First-principles data

Within r²SCAN, Sc2MnFeGe2C (space group No. 8) is found to have a plasma energy of 2.02 eV, a Fermi velocity vF (rms) of 2.47 ×10⁵ m/s, a ρ0 × λ of 31.1 ×10⁻¹⁶ Ω m², a lowest free-carrier plasma energy of 1.53 eV, a largest principal value of ωp of 2.57 eV and a figure of merit ρλ along the optimal transport axis of 19.9 ×10⁻¹⁶ Ω m².